Calculated properties

compound & system & functional & remark & result \\
\hline
reaction 10/3 TaSi2(s) + TaCp(CO)4(g) → 2 SiO2(s) + 14/3 SiC(s) + 13/3 TaC(s) + 5/2 H2(g) & - & optB88-vdW//rev-vdW-DF2 & this method missed its lab check, putting depositions too far uphill & electronic contribution to the reaction energy -16.70 eV; Gibbs reaction energy at 200 °C, all gases at 1 bar each -16.98 eV; Gibbs reaction energy at 300 °C, all gases at 1 bar each -16.91 eV; Gibbs reaction energy at 400 °C, all gases at 1 bar each -16.85 eV \\
Re(0001) with 1.0×10¹⁴ F/cm² on its terrace & etch step *ReF3 + *F → ReF4(g) (the Re is an adatom, and takes F from the terrace), surface unit cell of 1.05 nm² & r2SCAN+rVV10 & not checked against measurements; the open-shell product is less sure & reaction energy with the separated products as the final state 4.58 eV; energy of the desorbed gaseous product relative to its adsorbed state 4.07 eV; desorption energy of the gaseous product relative to its most stable adsorbed state found 4.14 eV \\
gas-phase dissociative ionization e⁻ + MoCl4(OtBu) → MoCl4 + OtBu⁺ (rearranged) + 2 e⁻ & - & r2SCAN-D4//ωB97X-D3(BJ) & not checked against measurements & thermodynamic threshold energy at 0 K 8.44 eV \\
gas-phase silyl group transfer between GeH4 and SiH4 producing GeH3SiH3 and H2 & - & r2SCAN-D4//ωB97X-D3(BJ) & not checked against measurements & reaction enthalpy ΔHr (298 K) -6.2 kJ/mol \\